[HSE06] PbCdOF₂ (P3m1): calculated smallest valence-to-conduction band separation at the same k-point = 3.39 eV